ScIrCuIn (F4̄3m) by r²SCAN -> Sc 3d partial density of states at the Fermi level per eV per Sc atom 0.64, Ir 5d partial density of states at the Fermi level per eV per Ir atom 0.62, Cu 3d partial density of states at the Fermi level per eV per Cu atom 0.14, In 5s partial density of states at the Fermi level per eV per In atom 0.061, In 5p partial density of states at the Fermi level per eV per In atom 0.50